First-principles data

At the rev-vdW-DF2 level, the reaction MoO2(C2H5)Cl* + H* → MoO2Cl* + C2H6* on the Mo(110) surface (remark: this method missed its lab check; further bonds break past the saddle) shows a reaction barrier referenced to the separately adsorbed reactants of 1.20 eV.